{"formula": "Si: silicon with 1 B and 3 N added, and 3 Si removed, structure e08ebe", "xc": "PBEsol", "energy change from the start [eV]": 0.30}
{"formula": "HfO2: polar orthorhombic HfO2 with 1 Si added, and 1 Hf and 2 O removed, in charge state +2, structure 2f8495", "xc": "PBEsol", "energy change from the start [eV]": -0.37}